* VN (P-6m2), on the lattice of TaN: PBEsol mean distance to the closest neighbouring atom 2.218 Å, mean V-site bond distance (CN = 6) 2.218 Å
* ZrGe2SiO8 (Cmmm, No. 65), +1.6% biaxial strain parallel to (001), zero out-of-plane strain: PET-MAD-S 1.6+D3(BJ) (machine-learned potential) strain-induced change in total energy 7.380 meV atom⁻¹, mean biaxial stress (tension positive) 7.190 GPa
* MnFe2Pd4Ni5 (Pmm2, No. 25): PBEsol net magnetization 1.19 Bohr magnetons per atom
* Ga3Al2AsSb4 (Imm2), +4.5% shear strain between [100] and [001]: PET-OMat-S (machine-learned potential) strain-induced change in total energy 6.899 meV atom⁻¹, shear stress 1.698 GPa
* Cu3Se2 (P-421m, No. 113), biaxially strained by +0.75% in the (001) plane: PBEsol length of lattice vector a 6.282 Å, c-axis lattice parameter 4.295 Å, density 6.830 g/cm3, mean distance to the closest neighbouring atom 2.420 Å, shortest Se–neighbor distance in the first coordination shell 2.397 Å, longest Se bond length in the first coordination shell 2.510 Å [experiment: unstrained Cu3Se2 (umangite, tetragonal, P-421m): a = 6.402, c = 4.276 Å, density = 6.604 g/cm³ (298 K, natural mineral)]
* SnGe3SeTe3 (Cm), +2% biaxial strain in the (001) plane: LDA average electron effective mass 0.19 m_e
* SbI3Cl8 (P-1, No. 2), under uniaxial strain of +1% in the [100] direction: optB88-vdW (remark: doubtful) directionally averaged hole effective mass (harmonic mean) 3.174 m_e
* Hf2GeO6 (Immm, No. 71): SevenNet-l3i5 (machine-learned potential) lowest optical phonon frequency at Γ (imaginary shown as negative) -240.2 cm⁻¹
* LiBeAs (P4/nmm, No. 129), biaxially strained by +1.5% in the (110) plane: PBEsol+D3(BJ) calculated smallest valence-to-conduction band gap at the same k-point 1.266 eV
* OsSnSe (Pmn21): vdW-DF-cx G_VRH 83.48 GPa, modulus of elasticity (Hill average) 205.9 GPa, ν_VRH 0.233, longitudinal acoustic velocity (polycrystalline average) 4.740 km s⁻¹, vt (polycrystal) 2.796 km s⁻¹
* Ti3VSi4 (Pmmm), +1.5% biaxial strain in the (010) plane: MACE-MPA-0 (machine-learned potential) strain-induced change in total energy 3.064 meV atom⁻¹, mean biaxial stress (tension positive) 1.928 GPa
* Pb2TiSnO6 (I4/m, No. 87), biaxially strained by -0.5% in the (110) plane: LDA strain-induced change in total energy 0.804 meV atom⁻¹, mean biaxial stress (tension positive) -1.775 GPa